## chlorinated monoclinic HfO2(-111), with 2.3 terminal Cl and 6.9 bridging Cl per nm², RuO4 adsorbed, 1.31 nm² cell, gas at 10 Pa
transition-state theory on rev-vdW-DF2//r2SCAN+rVV10 results
remark: not checked against measurements; includes the strain of a crowded layer
log10(equilibrium coverage) of the molecularly adsorbed species at 250 °C, as a fraction of sites and with reactions neglected: -9.2